a mean-field microkinetic model on RPBE//rev-vdW-DF2 (worse than guessing on published processes) run on MoSi2 thermal ALD using MoI4 as the first precursor and SiH3N(CH3)2 as the second, on the Mo/Si-terminated tetragonal MoSi2(110) substrate, doses: 10 Pa for 2 s then 100 Pa for 10 s, with 5 s purges (remark: this model missed its lab check; growth from the precursor alone may be false; some by-products' volatility is assumed; saturation is unsure, as dense layers rebuild the surface; no growth of MoSi2, with solid C favoured; that may be false, as this functional puts deposition too far uphill) finished: net areal density of Mo atoms added per cycle at 100 °C = 0.00 atoms/nm², net areal density of Si atoms added per cycle at 100 °C = 0.00 atoms/nm², net areal density of Mo atoms added per cycle at 200 °C = 0.018 atoms/nm², net areal density of Si atoms added per cycle at 200 °C = 0.036 atoms/nm²